Simulation summary

CaPd12Sn3 (space group P4/mmm), Sb substituting for Sn (site 2 of 2), 1 in 6 / PBEsol / density of states within about 0.4 eV of the Fermi level: 0.495 states/eV per atom
Sc$_5$Si$_2$Te (space group Fmmm) / LDA / density of states within about 0.4 eV of the Fermi level: 1.250 states/eV per atom
rock-salt InP, hafnium atom occupying an indium lattice site, 12.5% Hf-doped / r²SCAN-L / density of states within about 0.4 eV of the Fermi level: 0.354 states/eV per atom
Ni7As2Te (space group I4/mmm), Zn substituting for Ni (12-fold site), 14.3% Zn / TASK / density of states within about 0.4 eV of the Fermi level: 0.656 states/eV per atom
Pt4Cu (space group C2/m), Cd substituting for Cu, 1 in 6 / HISS (remark: doubtful: the average over energy may be far from the value at the Fermi level itself, and can even change the other way) / density of states within about 0.4 eV of the Fermi level: 0.510 states/eV per atom
YbAg2Si2 (space group I4/mmm), Pb substituting for Ag, 1 in 10 / SCAN (remark: doubtful) / density of states within about 0.4 eV of the Fermi level: 0.236 states/eV per atom
CuGa$_4$Al (space group I4/mcm), indium atom occupying an aluminum lattice site, substituted fraction x = 1/4 / r2SCAN / density of states within about 0.4 eV of the Fermi level: 0.295 states/eV per atom
Y$_2$Hf$_3$Zn$_2$ (space group R3m), indium atom occupying a zinc lattice site (next to 4 Hf, 4 Y and 3 Zn), substituted fraction x = 1/8 / PBEsol / density of states within about 0.4 eV of the Fermi level: 0.725 states/eV per atom
Pt$_3$B (space group P222$_1$) / r²SCAN+SOC / density of states within about 0.4 eV of the Fermi level: 0.463 states/eV per atom
WTiSi$_2$C$_4$ (space group P3m1), tin atom occupying a silicon lattice site (site 2 of 2), 12.5% Sn-doped / PBEsol / density of states within about 0.4 eV of the Fermi level: 0.262 states/eV per atom
Zr2S (space group P63/mmc) / r2SCAN / density of states within about 0.4 eV of the Fermi level: 0.473 states/eV per atom
V$_2$CoNi$_2$Si$_4$ (space group P3m1) / LDA / density of states within about 0.4 eV of the Fermi level: 0.697 states/eV per atom / spin polarisation near the Fermi level: 14.22 % / largest spin moment on one atom: 0.642 μB
SrPt$_3$ (space group R$\bar{3}$m), neutral strontium-site vacancy (20-fold site), cell size N$_{atoms}$ = 36 / r2SCAN / density of states within about 0.4 eV of the Fermi level: 0.560 states/eV per atom
Ti$_4$Co$_7$Ge$_3$Si$_3$ (space group R3m), neutral germanium antisite on the cobalt site (6-fold site), cell size N$_{atoms}$ = 34 / HSE06 / density of states within about 0.4 eV of the Fermi level: 0.461 states/eV per atom
CrNbCN (space group P4/mmm) / r²SCAN+rVV10 / density of states within about 0.4 eV of the Fermi level: 0.340 states/eV per atom / largest spin moment on one atom: 2.608 μB
D022 VPt3 (space group I4/mmm) / MS0 / density of states within about 0.4 eV of the Fermi level: 0.867 states/eV per atom / spin polarisation near the Fermi level: 28.82 % / largest spin moment on one atom: 1.315 μB [experimental value: VPt3 (phase not stated): ordered moment = 1 μB (for V, 1.7 K, atomically ordered)]
TiV$_2$ (space group Fd$\bar{3}$m) / MVS / density of states within about 0.4 eV of the Fermi level: 2.276 states/eV per atom
MoCo$_2$Ni (space group I4/mmm) / PBEsol / density of states within about 0.4 eV of the Fermi level: 1.189 states/eV per atom
Nb$_2$Mo$_2$S$_7$Se (space group P3m1) / BEEF-vdW / density of states within about 0.4 eV of the Fermi level: 0.370 states/eV per atom
TiMnRuSi (space group F-43m), neutral C interstitial, 32-atom cell / HSE06 / density of states within about 0.4 eV of the Fermi level: 0.083 states/eV per atom / spin polarisation near the Fermi level: 31.41 % / net spin moment of the cell: 6.003 μB / largest spin moment on one atom: 2.696 μB
Sc$_2$MnNi$_2$ (space group C2/m) / WC / density of states within about 0.4 eV of the Fermi level: 0.930 states/eV per atom / largest spin moment on one atom: 3.198 μB
Zn$_3$Al$_3$Ga$_2$ (space group R$\bar{3}$m) / HISS (remark: doubtful: it relaxed to a cell whose proportions differ from the given one's by over 8%) / density of states within about 0.4 eV of the Fermi level: 0.267 states/eV per atom / shear modulus (Hill average): 44.18 GPa / Young's modulus (Hill average): 111.4 GPa / elastic constant C11: 137.8 GPa / elastic constant C12: 53.62 GPa / elastic constant C13: 49.18 GPa
Sr$_3$Pt$_4$Ga$_7$ (space group P$\bar{1}$) / PBEsol / density of states within about 0.4 eV of the Fermi level: 0.424 states/eV per atom
ordered BaIn$_{3.5}$Al$_{0.5}$ (space group P$\bar{4}$m2) / MS-PBEl / density of states within about 0.4 eV of the Fermi level: 0.296 states/eV per atom
Y$_2$ZnAl$_3$ (space group Fmmm) / r2SCAN / density of states within about 0.4 eV of the Fermi level: 0.476 states/eV per atom
ScHfZr$_2$ (space group P4/mmm), yttrium atom occupying a hafnium lattice site, substituted fraction x = 1/8 / PBEsol / density of states within about 0.4 eV of the Fermi level: 1.375 states/eV per atom
Fe$_8$Pt$_3$Ni (space group Pmmm), neutral iron-site vacancy (site 4 of 5), cell size N$_{atoms}$ = 48 / r²SCAN+rVV10 / density of states within about 0.4 eV of the Fermi level: 0.666 states/eV per atom / spin polarisation near the Fermi level: -64.69 % / net spin moment of the cell: 101.3 μB / largest spin moment on one atom: 3.231 μB
Ti15BiGa8N8 (space group P3m1) / PBEsol / density of states within about 0.4 eV of the Fermi level: 0.467 states/eV per atom
CaPtAl$_4$ (space group P2$_1$/m), indium atom occupying an aluminum lattice site (4-fold site), substituted fraction x = 1/16 / SCAN+rVV10 / density of states within about 0.4 eV of the Fermi level: 0.308 states/eV per atom
delta-AuSn (space group P63/mmc), Na substituting for Sn, 1 in 16 / LDA / density of states within about 0.4 eV of the Fermi level: 0.345 states/eV per atom
Ag$_2$GaS$_3$ (space group Cc), arsenic atom occupying a sulfur lattice site (site 3 of 3), substituted fraction x = 1/24 / HSE06 / density of states within about 0.4 eV of the Fermi level: 0.423 states/eV per atom
Co$_8$NiAg (space group P3m1), platinum atom occupying a cobalt lattice site (site 5 of 8), 12.5% Pt-doped / r2SCAN / density of states within about 0.4 eV of the Fermi level: 0.746 states/eV per atom / spin polarisation near the Fermi level: -63.06 % / net spin moment of the cell: 13.85 μB / largest spin moment on one atom: 2.074 μB